(110) PdAl surface (P2_13), outer planes as cut: Al/Al/AlPd/Pd at depths of 0.0/0.4/1.1/1.8 Å by RPBE//rev-vdW-DF2 (remark: not checked against measurements) → γ_surf (at mid-range chemical potentials) 1.6 J/m²
gas-phase DI channel e⁻ + WO2F → 2e⁻ + WOF⁺ + O by r2SCAN-D4//ωB97X-D3(BJ) (remark: not checked against measurements) → 0 K thermochemical threshold energy 16.10 eV
(111) ZnS surface (F-43m), 18.7 Å slab, relaxed in the 1×1 cell, cut between atomic planes 2.34 Å apart, with Zn outermost on one side and S on the other, on the side cut with S outermost, for the outermost S atom by DFT-r2SCAN (remark: may depend on the slab's thickness) → outward displacement from the ideal bulk position 0.05 Å, lateral displacement relative to the bulk-terminated position 0.00 Å, QTAIM atomic charge -0.77 e, d_min(S-Zn) 2.32 Å
Y-substituted rutile TiO2 (8-f.u. supercell, 2 Y_Ti, 1 oxygen vacancy), lowest arrangement found, (110) film at -2% biaxial strain, space group Cm, the ideal rutile cell's axes a ≤ b by DFT-PBEsol (remark: the same calculation in r2SCAN+rVV10 missed its lab check; for one orientation of the dopants; the cell is polar, so this may be a frozen ferroelectric's response; its symmetry isn't settled; r2SCAN+rVV10 missed a lab check of how strain shifts anatase's soft mode; undoped rutile TiO2 comes out much too soft) → soft-mode wavenumber along a 45 1/cm, soft phonon frequency for polarization along b 259 1/cm, soft-mode frequency ωs in the c direction -4 1/cm, soft-mode share of the a-axis lattice permittivity 0.30, soft-mode fraction of the ionic dielectric tensor component ε_ion,bb 0.21, c-axis soft-mode contribution normalized to the c-axis ionic dielectric constant 0.62
InGaZnO4 (P2/m), Se on O's site, Ga and Zn ordered in rows, charge +1, spin 1/2, on the O site with 2 Ga and 2 Zn at a mean 2.03 Å, about Cs symmetry, nucleus: O with 2 Ga at 1.88 Å and 1 Zn at 2.03 Å, 2.92 Å from the atom with the most spin by DFT-HSE06 (remark: this charge is never the stable one) → isotropic ¹⁷O hyperfine constant A_iso -21.9 MHz, uniaxial hyperfine constant b of the oxygen-17 nucleus (A∥ = a + 2b) -7.29 MHz, CQ(¹⁷O) 6.39 MHz, quadrupolar asymmetry parameter ηQ 0.30, Voronoi atomic spin population ρ 0.042 electrons, s-orbital spin population in the atom's PAW sphere 0.003 electrons
Si–O bond scission in aqueous Si(OH)3-OSiH3, a molecular model of SiO2, by H2O with the aid of H2SO4, 3 further explicit waters, etchant at 1 mol/L, its parts already together, associative path by ωB97M-V/SMD//B3LYP-D4 (remark: this method missed its lab check) → electronic energy of the exit-channel complex relative to the separated-reactant asymptote -30.1 kJ/mol
reaction CH3C(CH2)CH3* → CH3C(CH2)CH2* + H* on Ru/Si-terminated CsCl-type RuSi(110) by RPBE//rev-vdW-DF2 → energy of the activated complex relative to the reactant in the gas phase 1.24 eV
RuTi (Pm-3m), titanium vacancy hopping, self-diffusion by DFT-r2SCAN → defect-induced volume change upon relaxation, lowest-energy state -6.3 Å³, relaxation volume at the saddle point -1.0 Å³
polar Pca2₁ HfO2 containing Er on 6.25% of cation sites together with compensating O-site vacancies on 1.56% of O sites, (001) film at -2% biaxial strain, one quasi-random Hf30Er2O63 cell, single domain, axis 1 the long one and 3 along the polarization as counted from fluorite by DFT-r2SCAN (remark: not checked against measurements) → piezoelectric stress coefficient e33 -0.64 C/m2, piezoelectric stress coefficient e31 -0.80 C/m2, piezoelectric stress coefficient e32 -1.39 C/m2, piezoelectric stress coefficient e15 -0.02 C/m2, piezoelectric stress coefficient e24 0.74 C/m2
thermal ALD of Al3Ti on Al-terminated Al3Ti(110) from Ti(CH3CH(CH3)O)4, then AlCl3, then H2, doses: 10 Pa for 2 s then 100 Pa for 10 s then 100 Pa for 10 s, with 5 s purges by a mean-field microkinetic model on rev-vdW-DF2 (worse than guessing on published processes) (remark: this model missed its lab check; the model has no sink for the precursor's carbon, so any that stays limits growth; saturation is unsure, as dense layers rebuild the surface; no growth of Al3Ti, with solid Al2O3 favoured; that may be false, as this functional puts deposition too far uphill) → net Al deposition per ALD cycle at 200 °C 0.00 atoms/nm², net Ti deposition per ALD cycle at 200 °C 0.00 atoms/nm²
wurtzite-type AlN containing 4.17 at.% substitutional arsenic on an anion basis, stress-free, Al48N46As2 cell, single domain by DFT-r2SCAN (remark: the same calculation in r2SCAN+rVV10 missed its lab check) → d33 4.6 pm/V, d31 -1.8 pm/V, d15 -2.4 pm/V, effective d33,f of a film clamped by its substrate, along c 3.68 pm/V
O at the Σ5 (210)[001] symmetric tilt grain boundary in fcc Rh, one solute atom per 0.81 nm² by DFT-PBEsol (remark: the same calculation in r2SCAN missed its lab check) → E_seg at the most stable segregation site, relative to an interstitial site in bulk Rh (negative if bound) -1.65 eV